Simulation summary

vdW-DF-C09 gives InN in F-43m a bulk modulus K of 123 GPa. Measurements on InN (wurtzite, P63mc) find a bulk modulus of 126 GPa.
DFT (PBE) gives zinc-blende GaSb in F-43m, no. 216 a bulk modulus K of 46 GPa. As measured, it has a bulk modulus of 56 GPa (zincblende).
MACE-MPA-0+D3(BJ) (machine-learned potential) gives SnGe2S6 in C2 a bulk modulus K of 28 GPa.
r2SCAN meta-GGA predicts that AlSc2N3 in Immm, no. 71 has a bulk modulus K of 225 GPa.
PET-OMat-S (machine-learned potential) gives RuAlLa in Imma, no. 74 a bulk modulus K of 92 GPa.
rigid-ion Morse (force field) predicts that Ti4CaBa3O12 in Im-3m, no. 229 has a bulk modulus K of 165 GPa.
DFT (PBE) gives GaInS3 in R32, no. 155 a bulk modulus K of 76 GPa.
MACE-MPA-0 (machine-learned potential) predicts that AlGaScHf in Imma, no. 74 has a bulk modulus K of 92 GPa.
PET-MAD-S 1.6 (machine-learned potential) gives CuAu-type GaCuSe2 a bulk modulus K of 65 GPa. In the lab, GaCuSe2 (chalcopyrite, I-42d) shows a bulk modulus of 71 GPa.
r2SCAN meta-GGA predicts that SnSiGe2 in P-4m2, no. 115 has a bulk modulus K of 67 GPa.
MACE-MPA-0 (machine-learned potential) predicts that AlGaCu2O4 in P-6m2, no. 187 has a bulk modulus K of 151 GPa.
MACE-MPA-0 (machine-learned potential) gives AuPdPtNi in Cm, no. 8 a bulk modulus K of 166 GPa.
rigid-ion Morse (force field) predicts that ZnMg3Ge4O12 in C2, no. 5 has a bulk modulus K of 62 GPa.
PET-MAD-S 1.6 (machine-learned potential) predicts that Ga2Al2As3Sb in Pmm2, no. 25 has a bulk modulus K of 63 GPa.
DFT (PBE) predicts that InAl3Mg2S8 in R-3m, no. 166 has a bulk modulus K of 75 GPa.
PET-OMAD-S (machine-learned potential) predicts that NbW2CN2 in C2 has a bulk modulus K of 352 GPa.
r2SCAN meta-GGA predicts that GaAlIn2O6 in R3, no. 146 has a bulk modulus K of 189 GPa.
SevenNet-l3i5 (machine-learned potential) gives MgZnF4 in P-421m a bulk modulus K of 94 GPa.
MACE-MPA-0 (machine-learned potential) gives Ti2GeO6 in C2, no. 5 a bulk modulus K of 19 GPa.
DFT (PBEsol) gives Al2GaN3 in Cmc2_1, no. 36 a bulk modulus K of 197 GPa.
MACE-MPA-0 (machine-learned potential) gives PbZnPdRu in P4mm, no. 99 a bulk modulus K of 110 GPa.
r2SCAN meta-GGA predicts that InSb7 in Im-3m has a bulk modulus K of 58 GPa.
PET-OMat-S (machine-learned potential) predicts that Ta2N2SeS in P4mm has a bulk modulus K of 185 GPa.
PET-OMat-S (machine-learned potential) predicts that FeAl2Co3 in P-3m1, no. 164 has a bulk modulus K of 181 GPa.
DFT (PBEsol) predicts that Hf2ZrMoPb2 in Immm has a bulk modulus K of 109 GPa.
MACE-MPA-0+D3(BJ) (machine-learned potential) predicts that CdBi2O6 in Pmn21 has a bulk modulus K of 95 GPa.
PET-MAD-S 1.6 (machine-learned potential) predicts that InGa2Al3P5N in Cm has a bulk modulus K of 86 GPa.
PET-OMat-S (machine-learned potential) predicts that Ru2GeSi in P2_1, no. 4 has a bulk modulus K of 179 GPa.
PET-OMAD-S (machine-learned potential) predicts that SiGe7 in P-43m, no. 215 has a bulk modulus K of 67 GPa.
PET-OMAD-S (machine-learned potential) gives Si5CGe4 in R3m, no. 160 a bulk modulus K of 88 GPa.
r2SCAN meta-GGA gives Zr4CN3 in Pm-3m, no. 221 a bulk modulus K of 256 GPa.
PET-MAD-S 1.6+D3(BJ) (machine-learned potential) predicts that SnZrS4 in P2/m, no. 10 has a bulk modulus K of 35 GPa.